Q: What does N12 give for the (001) monoclinic LuNbO4 surface (space group C2/m, No. 12) (13.5 Å film) (remark: doubtful: it includes the strain energy of another functional's geometry)?
A: The γ_surf is 1.0 J/m².

Task: estimate the SG4 result for the (100) tetragonal HfZrMo surface (space group I4mm, No. 107) (6.7 Å film) (remark: doubtful: it includes the strain energy of another functional's geometry).
Answer: γ_surf 2.2 J/m²

Task: estimate the MACE-MPA-0 (machine-learned potential) result for the (010) orthorhombic ordered Sc0.4In0.2Al0.4N surface (space group Imm2, No. 44) (6.6 Å film).
Answer: γ_surf 0.9 J/m²

Task: estimate the PET-OMat-S (machine-learned potential) result for the (11-20) surface of Nb2AuC (space group R3m) (6.2 Å film).
Answer: γ_surf 2.1 J/m²

Q: What does MACE-MPA-0 (machine-learned potential) give for the (11-20) trigonal NiAuSnSb surface (space group P3m1, No. 156) (6.2 Å film)?
A: The γ_surf is 0.7 J/m².

Task: estimate the PET-OMat-S (machine-learned potential) result for the (010) surface of Fe2Pt3Al (space group Cmmm) (11.7 Å film).
Answer: γ_surf 1.8 J/m²

Task: estimate the HSE result for the (101) tetragonal TiTa4Mo5 surface (space group P4/mmm, No. 123) (9.4 Å film) (remark: doubtful: it includes the strain energy of another functional's geometry).
Answer: γ_surf 3.1 J/m²

Q: What does r²SCAN give for the (11-20) trigonal ordered Zr0.5Ti0.5NbN2 surface (space group P3m1, No. 156) (4.5 Å film)?
A: The γ_surf is 2.6 J/m².